DFT results

formula, symmetry, case, theory, volume per atom [Å³/atom]
tetragonal TiCo2Al, No. 123, -0.8% uniaxial strain along [001], SevenNet-0 (machine-learned potential), 12.4
orthorhombic Pb2AuSbS4, No. 47, at 1.5 GPa, PET-OMat-S (machine-learned potential), 23.9